Within HSE06, a C dangling bond (backed by three C, a C on a Si site of the top layer) near the interface of SiO2 on the polar faces of 4H-SiC (model 4) (0.9 Å into the 4H-SiC from interface 1, the Si face, (0001), of 4H-SiC against SiO2, total charge 0, reaction: C-H + HF → C-F + H2) (remark: one path at one site in one model; an end point may not be fully relaxed; more than one step, with one saddle converged; a lower spin state wasn't relaxed; not checked against measurements) is found to have an activation barrier in the forward direction of 4.19 eV and a reverse barrier of 3.12 eV.